compound & symmetry & system & theory & remark & result \\
\hline
In3AlAs4 & P-43m & Zr on In's site, an ordered alloy & r2SCAN+rVV10 with HSE06 band edges + a hydrogenic model with r2SCAN's band mass & spin-orbit coupling matters here, and is left out; less sure for a partly filled d or f shell; this method missed its lab check & transition level above valence band (+1/0) 1.03 eV; transition level below conduction band (+1/0) 0.00 eV \\
sinoite (disilicon dinitride oxide) & - & zinc substitutional on silicon, lowest-energy structure taken separately for each charge & HSEsol & not checked against measurements & transition level above valence band (-1/-2) 1.87 eV; pressure coefficient of the transition level's height above the valence band (-1/-2) 21 meV/GPa; pressure coefficient of the transition level's depth below the conduction band (-1/-2) 38 meV/GPa \\
lead zirconate titanate 50/50 (Pb2ZrTiO6) & R3m, No. 160 & carbon substitutional on oxygen, 9b site bonded to 1 Zr, 1 Ti and 1 Pb, average bond length 2.19 Å & DD-RSH-CAM & - & transition level above valence band (+4/-2) 2.64 eV; transition level below conduction band (+4/-2) 1.75 eV \\
monoclinic gallia & - & lithium substitutional on gallium, Ga sublattice position coordinated by 4 O atoms, mean separation 1.84 Å, total spin magnetization 1 μB (charge state -1), 0 μB (charge state -2), metastable state of the -2 defect & DD-r2SCAN & - & transition level above valence band (-1/-2) 2.62 eV; transition level below conduction band (-1/-2) 2.92 eV \\